Computed values

1. MoSi2 (space group I4/mmm), cleavage through a sheet of Se on Si sites in the (001) plane, C11b structure, 2.44 Se per nm² or 1 per 4 primitive cells of the plane, neutral cell, cut between atomic planes 1.33 Å apart, with Si outermost on both sides, with Se on the relaxed surface after cleaving: r²SCAN Bader charge of Se -0.53 e, shortest Se-Mo distance 2.683 Å, height of Se above the outermost host atom 0.29 Å